Simulation summary

- Cl2OS [P21/m]: rVV10 volume per atom 23.4 Å^3/atom
- NNb [Fm-3m]: LAK average DOS within approximately ±0.4 eV of the Fermi level 0.492 states/eV per atom
- Sr2Ru2NiIrAs4 [C222]: rev-vdW-DF2 theoretical band gap Eg 0.00 eV
- C5Mo2Ta2W [P3m1]: PET-OMat-S (machine-learned potential) C44 163.8 GPa, ν_VRH 0.254, vL (polycrystal) 6.867 km s⁻¹, speed of sound (shear waves, polycrystal) 3.946 km s⁻¹, Debye temperature derived from elastic moduli 588.6 K
- ordered Mg0.5Cd0.25Zn0.25Se0.5S0.5 [Amm2]: DFT-PBEsol volume per atom 23.9 Å^3/atom
- In2MgSe4 [P-42m]: DFT-r2SCAN volume per atom 28.7 Å^3/atom
- AlBN2 [R3m], +2.25% shear strain between [1-100] and [0001]: DFT-r2SCAN ΔE vs. the undeformed cell 1.746 meV/atom, shear stress 3.078 GPa
- ordered SrSe0.25Te0.25S0.5 [Cmmm]: r2SCAN+rVV10 ΔHf -2.32 eV per atom
- Sc3InO [Pmmm]: r2SCAN-L volume per atom 18.0 Å^3/atom
- Al3P2Sb [I-4m2], +2% biaxial strain in the (001) plane: DFT-PBEsol theoretical band gap Eg 0.97 eV
- RbCrF6 [R-3], -3.6% biaxial strain in the (0001) plane, other dimensions held: DFT-HSE06 magnetic moment per atom 0.12 μ_B/atom
- Ba2AgSb [R3m]: DFT-r2SCAN volume per atom 44.6 Å^3/atom